Calculated properties

Formula  Symmetry  System  observed  Functional  Remark  Surface energy σ [J/m^2]
FeNi3B2  Fmm2  (110) surface, 7.3 Å film  -  SevenNet-l3i5 (machine-learned potential)  -  2.46
(010) SrZrGaSb surface  No. 38  4.2 Å film  -  DFT (PBE)  -  1.06
Cd2SiO4  Pbam  (010) surface, 4.9 Å film  -  MACE-MPA-0 (machine-learned potential)  -  1.11
(110) CsCl-type LiHg surface  No. 221  6.9 Å film  -  DFT (PBEsol)  -  0.63
LiFeP  P4/nmm  (100) surface, 9.1 Å film  -  DFT (PBEsol)  doubtful  1.87
(110) AgCoAl surface  No. 107  8.2 Å film  -  DFT (PBEsol)  -  1.76
WMoN  I41md  (110) surface, 6.0 Å film  -  DFT (PBEsol)  -  3.04
(010) ordered Mg0.8Zn0.2O surface  No. 71  6.3 Å film  -  r2SCAN meta-GGA  -  1.04
(100) TiWTe8 surface  No. 89  6.4 Å film  -  PET-MAD-S 1.6 (machine-learned potential)  -  0.06
(001) lithium nickelate surface  No. 141  8.3 Å film  -  MACE-MPA-0 (machine-learned potential)  -  1.25
(001) FeB-type titanium monosilicide surface  -  10.0 Å film  -  DFT (PBE)  -  2.42
Pt2GeSi  Pmn21  (100) surface, 7.3 Å film  -  PET-OMAD-S (machine-learned potential)  -  1.53
HfCoNiSi2  C2/m  (010) surface, 3.7 Å film  -  DFT (PBEsol)  -  2.41
(110) ordered In0.5Ga0.5Se surface  No. 123  5.8 Å film  -  DFT (PBE)  -  0.13
(001) yttrium mononitride surface  No. 225  7.2 Å film  -  DFT (PBEsol)  doubtful: it includes the strain energy of another functional's geometry  1.11
Zn6TeS2Se3  C2  (100) surface, 11.9 Å film  -  DFT (PBEsol)  -  0.46
β1-NiZn  P4/mmm  (110) surface, 9.4 Å film  -  DFT-LDA  doubtful: it includes the strain energy of another functional's geometry  2.64
(11-20) KSrCO3F surface  No. 187  7.8 Å film  -  DFT (PBEsol)  -  0.46
(110) Heusler VFe2Al surface  -  4.0 Å film  -  DFT (PBEsol)  doubtful  2.96
Nb3CN2  Amm2  (010) surface, 18.3 Å film  -  r2SCAN meta-GGA  -  3.23
(010) HfNb2CN2 surface  No. 44  6.6 Å film  -  PET-OMat-S (machine-learned potential)  -  1.21
(11-20) nickel monoaluminide surface  No. 166  6.8 Å film  -  DFT-LDA  doubtful: it includes the strain energy of another functional's geometry  2.09
(001) Hf2Ag surface  No. 139  11.8 Å film  -  DFT (PBE)  doubtful: it includes the strain energy of another functional's geometry  2.77
BiAuO3  Ama2  (010) surface, 19.8 Å film  -  SevenNet-l3i5 (machine-learned potential)  -  0.46
(100) barium tritelluride surface  No. 113  7.9 Å film  -  PET-MAD-S 1.6 (machine-learned potential)  -  0.21
(110) Fe2CoNi surface  No. 123  6.1 Å film  -  MACE-MPA-0 (machine-learned potential)  -  2.10
(001) AgCu6 surface  No. 12  5.7 Å film  -  EAM (force field)  -  1.65
(110) silicon dioxide surface  No. 20  8.8 Å film  SiO2 (phase not stated): mean surface energy 0.287 J/m²  r2SCAN meta-GGA  -  1.72
(100) ZrCoNiSi2 surface  No. 119  5.6 Å film  -  MACE-MPA-0 (machine-learned potential)  -  2.15
(110) titanium(IV) sulfide surface  No. 29  12.7 Å film  -  DFT (PBE)  -  0.26
(100) Mo2CSi surface  No. 31  4.5 Å film  -  r2SCAN meta-GGA  -  2.65
HfSiC2  R3m  (11-20) surface, 9.8 Å film  -  DFT-LDA  doubtful: it includes the strain energy of another functional's geometry  1.71